Simulation summary

Crystal  Symmetry  Case  Method  Remark  Result
TiSnS2Se2  P3m1  on the lattice of HfSnS2Se2  PBE+D3(BJ)  doubtful: the gap is so narrow that the bands may be inverted  electron band mass 0.68 m_0
CoNi4Si10  I4/m  +2% biaxial strain in the (001) plane  r2SCAN  doubtful  E_strain 6.740 meV atom⁻¹
Ga₄AlSbAs₄  R3m  -  SevenNet-0 (machine-learned potential)  -  volume 24.8 Å^3/atom
Cs₂RbTaO₈  I4̄2m  under biaxial strain of +3% in the (001) plane  SevenNet-0 (machine-learned potential)  -  E_strain 5.138 meV atom⁻¹; mean biaxial stress (tension positive) 1.390 GPa
FeTi2S3Se  Cm  -  vdW-DF-C09  -  theoretical E_gap 0.00 eV
Fe4CoPt2Ni  Cm  -2.25% biaxial strain in the (001) plane, other dimensions held  PET-OMat-S (machine-learned potential)  -  E_strain 11.09 meV atom⁻¹; mean biaxial stress (tension positive) -3.550 GPa
ScAlO₃  R3̄c  -  PBEsol  -  frequency of the lowest Γ-point optical mode (negative values denote imaginary frequencies) -203.7 cm^-1; average high-frequency dielectric constant 4.617; n∞ (orientational average) 2.149; birefringence (ne − no) -0.087
MgFeSn2H6  Amm2  -  rev-vdW-DF2  -  E_f 0.28 eV atom⁻¹
NbSiC₂  Pm  -  PET-OMAD-S (machine-learned potential)  -  volume 11.9 Å^3/atom
YAgOS  P3m1  -  SevenNet-l3i5 (machine-learned potential)  -  volume 22.6 Å^3/atom
Pb₃MgSnS₅  I4mm  +3% biaxial strain in (100), no Poisson relaxation  PBEsol  -  nearest-neighbor distance averaged over all atoms 2.690 Å; shortest Sn–X distance (X in the first shell) 2.623 Å; maximum distance from Sn to its first-shell neighbors 3.378 Å
Ir₂CoSn₇  I4/mmm  -  PBE  -  largest local spin magnetic moment μ_spin 0.000 Bohr magnetons